DFT results

* diamond (carbon), substitutional selenium impurity (SeC): r2SCAN minimum Se–C interatomic distance in charge state +2 1.76 Å, displacement of Se from the lattice site in charge state +2 0.01 Å, minimum Se–C interatomic distance in charge state +1 1.77 Å, displacement of Se from the lattice site in charge state +1 0.12 Å, minimum Se–C interatomic distance in charge state 0 1.79 Å, displacement of Se from the lattice site in charge state 0 0.20 Å